First-principles data

| compound | space group | system | method | remark | result |
|---|---|---|---|---|---|
| VCu | P4/mmm | - | MACE-MPA-0 (machine-learned potential) | - | mean atomic volume 13 Å³/atom |
| alpha-oxygen (O) | - | started as C2/m | DFT (LDA) | - | calculated band gap E$_{g}$ 1.1 eV |
| Hf2SiGe3 | C2 | - | DFT (LDA) | - | average DOS within approximately ±0.2 eV of the Fermi level 0.326 states/eV per atom |
| Cd2SnS3 | C2/m | C2/m order | DFT-HSE06 | doubtful: it includes the strain energy of another functional's geometry | heat of formation -0.5 eV/atom |